DFT results

* the aqueous cleavage of the Ge-N bond of Ge(OH)3-NH2 (a cluster model of the oxidised surface of a nitride of Ge) by water, 3 further explicit waters, in pure water, associative path: ωB97M-V/SMD//B3LYP-D4 (remark: this method missed its lab check) E_elec(RC) rel. to isolated reactants -45.7 kJ/mol, ΔE_el(separated reactants → TS1, Ge–O formation + 2 H transfers) -8.3 kJ/mol, electronic energy of the intermediate adduct with respect to the isolated reactants -80.7 kJ/mol, electronic energy of TS2 (Ge-N bond cleavage) relative to the separated reactants -45.9 kJ/mol, relative electronic energy of the product complex (separated reactants set to zero) -61.6 kJ/mol
* TaF5···SiCl3 pre-reaction complex for gas-phase abstraction leading to TaF4 + SiCl3F, doublet: ωB97M-V//ωB97X-D3(BJ) (remark: not checked against measurements; strong spin-orbit coupling is left out) enthalpy at 298 K with respect to the infinitely separated reactants -26.0 kJ/mol
* gas-phase reaction [MgPh2]2 → 2 MgPh2: ωB97M(2)//PBE0-D3(BJ) (remark: not checked against measurements) ΔH_diss(298 K) 143.0 kJ/mol
* gas-phase dissociative ionization e⁻ + InMe(OSiMe3) → InMe + OSiMe3⁺ (rearranged) + 2 e⁻: r2SCAN-D4//ωB97X-D3(BJ) (remark: not checked against measurements) thermochemical threshold at 0 K 8.86 eV
* freestanding (001)-oriented rutile SnO2 (P42/mnm) film 3 cation layers thick, bare: r2SCAN+rVV10 (remark: not checked against measurements) average bond length in cation layer 1 from the surface (averaged over both surfaces) 1.984 angstrom, average bond length in cation layer 2 from the surface (averaged over both surfaces) 2.099 angstrom
* F-terminated bixbyite Y2O3(111) (9.3 F nm⁻²): r2SCAN ΔSCF on r2SCAN+rVV10 geometries (remark: its lab check passed, but had no case like this; one of several forms of this termination) O 1s core-level binding energy of an interior atom about 4 Å below the surface (relative to vacuum, calibrated against one experimental peak) 533.85 eV
* CoSi [P2_13], F bound to the Co vacancy, F next to 1 Si: r2SCAN+rVV10 on rescaled r2SCAN geometries (remark: not checked against measurements) interstitial F–vacancy binding energy without zero-point correction (positive = attractive) 2.97 eV, E_b(F–vacancy) for interstitial F (positive = bound, incl. r²SCAN ZPE) 2.99 eV
* GaMe3 adsorbed on Ir(111), with a quarter layer of O in fcc hollows (2×2), coverage 0.98 per nm², intact: r2SCAN+rVV10 (remark: at best metastable, as a reacted form is lower in r2SCAN+rVV10) shortest bond from adsorbate H to surface Ir 2.15 angstrom, largest Δr(Ga–C) upon adsorption 0.037 angstrom, largest Δr(C–H) upon adsorption 0.028 angstrom
* InGaZnO4 (amorphous, low density, 5.24 g/cm³), O atom (bonded to 1 In, 1 Ga and 1 Zn at 1.84 to 2.08 Å) (the lower in coupling of 2 such), defect-free, quenched sample 5: r2SCAN with semicore states (remark: such values missed their lab check; a learned potential made the glass; the sign means little, as η is near 1) ¹⁷O quadrupolar coupling constant C_Q -4.71 MHz
* wurtzite GaN [P63mc], Ge on Ga's site next to Li on Ga's site, charge -1, Cs symmetry, local vibrational mode: the 6th highest of 8, in a phonon gap: r2SCAN fraction of the mode's kinetic energy localized on the defect's Li atom 0.31, kinetic energy distribution (KED) fraction for the more strongly contributing of 2 N atoms located 2.01 Å from the defect Li 0.19, kinetic energy distribution (KED) fraction for the more weakly contributing of 2 N atoms located 2.01 Å from the defect Li 0.17, kinetic energy fraction of the mode localized on a Ga atom near the defect 0.06, polar angle θ of the displacement relative to c (defect Li) 85 deg
* indium zinc oxide (amorphous, 1 In per 5 Zn), Zn atom (bonded to 4 O; 2.90 Å from the defect) at an O vacancy (charge +2; the missing O was bonded to 4 Zn; nearest metals Zn at 1.7 Å, Zn at 2.1 Å, Zn at 2.9 Å, Zn at 2.9 Å and Zn at 3.0 Å): r2SCAN (remark: not checked against measurements; a learned potential made the glass; without the cell's charged background, about 0.2 eV higher per unit of positive charge; with the core hole its sign may differ) initial-state contribution to the Zn 1s binding energy shift from the average over Zn atoms in the defect-free film -0.24 eV, Zn 1s binding energy shift in the initial-state approximation, relative to the same atom without the defect -0.23 eV
* β-Si3N4, Al(Si)–H(i) complex, charge -1, spin 1/2, about Cs symmetry: PBEsol on HSE06 geometries (remark: this charge is never the stable one) total net spin on aluminum atoms 0.00 electrons, total net spin on hydrogen atoms 0.75 electrons, total net spin on nitrogen atoms 0.24 electrons, total net spin on silicon atoms 0.01 electrons
* Si [Fd-3m], B_i at the undissociated 60° dislocation core, Burgers vector 1/2⟨110⟩, line along ⟨110⟩, glide plane (111), core structure: glide set, with a 5/7 ring and its core atoms paired along the line, one defect per 15.4 Å of line: r2SCAN (remark: this method missed its lab check) binding energy to the dislocation in charge state +1 (positive = attractive) 1.80 eV, binding energy to the dislocation in charge state 0 (positive = attractive) 2.20 eV, binding energy to the dislocation in charge state -1 (positive = attractive) 2.80 eV
* amorphous Al2O3 on amorphous SiO2, O atom (bonded to 1 Si at 1.59 Å and 1 Al at 1.78 Å with an angle of 132°; 2.7 Å from the defect's centre; 1.3 Å into the amorphous SiO2 from the interface) at an O vacancy (charge 0; 1.2 Å into the amorphous Al2O3 from the interface) in a stack: PBEsol ΔSCF on HSE06 geometries (remark: atoms' shifts narrowly missed their lab check; one small model of the interface; includes this model's interface dipole) O 1s core-level shift with respect to the mean binding energy in the interior of a-Al2O3 without the defect -1.04 eV, O 1s core-level shift in the initial-state approximation, relative to the average for atoms inside the amorphous Al2O3 in the absence of the defect -0.99 eV, final-state shift ΔE_FS(O 1s) vs. the mean line inside a-Al2O3 without the defect -0.05 eV
* amorphous TiO2 surface bearing 4.1 OH groups per nm², 3-hexyne adsorbed, 1.46 nm² cell, gas at 10 Pa: transition-state theory on optB88-vdW//r2SCAN+rVV10 (remark: not checked against measurements; one patch of a glass that a learned potential made) lg θ_eq for molecular adsorption at 250 °C, with no reactions considered -3.2
* amorphous SiO2 bearing 4.1 OH groups per square nanometer, C atom (in CH3; bonded to 3 H, and to O of the surface) of reacted CH2 (turned into CH3 (with H from the slab, on O)), coverage 0.69 per nm²: PBEsol ΔSCF on r2SCAN+rVV10 geometries (remark: not checked against measurements; one small patch, and a learned potential made the glass; the surface is metastable, as it has a lower form; other products may be lower) ΔBE(C 1s) vs. gas-phase CH4 (reference C bonded to 4 H) 1.51 eV
* gas-phase reaction [Cd(NEtMe)2]2 → 2 Cd(NEtMe)2: a collision-limit estimate on ωB97M-V//PBE0-D3(BJ) (remark: not checked against measurements) upper-limit estimate of log10(k_∞ / s⁻¹) at T = 200 °C 3.6, upper-limit estimate of log10(k_∞ / s⁻¹) at T = 300 °C 6.5, upper-limit estimate of log10(k_∞ / s⁻¹) at T = 400 °C 8.6
* ReGa3 [P4_2/mnm], r2SCAN structure: r2SCAN average Fermi velocity 2.40 ×10⁵ m/s
* molecular H2 at an interstitial site in a-In-Zn-O (In:Zn atomic ratio 2:1), mean over sites beside voids: r2SCAN + transition-state theory (remark: a learned potential made the glass; not checked against measurements; only 4 of 8 sites gave a value) log10 of the per-second rate, lowest barrier, for H2 → metal-site H + hydroxyl at charge 0 and 100 °C 5.5, log10 of the per-second rate, lowest barrier, for H2 → metal-site H + hydroxyl at charge 0 and 250 °C 7.4, log10 of the per-second rate, lowest barrier, for H2 → metal-site H + hydroxyl at charge 0 and 400 °C 8.3
* gas-phase dissociative electron attachment e⁻ + LaEtCl2 → LaCl2 + C2H5⁻: PBE0-D3(BJ)//ωB97X-D3(BJ) (remark: not checked against measurements) thermochemical threshold at 0 K 3.03 eV
* 2H-WS2 (P63/mmc) with a substitutional P_S density of 3.7×10²⁰ cm⁻³ (1% of the S sublattice), bulk layered crystal, periodic array of neutral dopants, at the undoped r2SCAN+rVV10 lattice, no spin-orbit coupling: LAK on r2SCAN+rVV10 geometries (remark: not checked against measurements) ε_v − ε_F for the undoped host with a jellium background at matched hole concentration 0.277 eV
* bare Ru(0001), surface Ru atom (bonded to 9 Ru, and to S of the adsorbate; level with the adsorbate-free surface's top heavy atom) beside reacted MeSO3H (split into CH3O2S (on Ru) and OH (on Ru)), coverage 0.99 per nm²: r2SCAN+rVV10 (remark: other products may be lower) minimum bond distance r_min(Ru–Ru) 2.62 angstrom, Ru-Ru bond length (max) 2.76 angstrom, bond length between surface Ru and adsorbate S 2.26 angstrom
* silicon adlayer on silicon-terminated NiSi2(111), 1.15 nm² cell: r2SCAN+rVV10//rev-vdW-DF2 (remark: not checked against measurements; at best metastable in rev-vdW-DF2) adlayer formation energy per adsorbate at 16.5/nm², with gaseous SiH4 and H2 as reference states 0.16 eV
* gas-phase dissociative electron attachment e⁻ + i-C4H10 → iPr⁻ + CH3, parent molecule: isobutane: CCSD(T)//ωB97X-D3(BJ) (remark: not checked against measurements) thermochemical threshold at 0 K 3.93 eV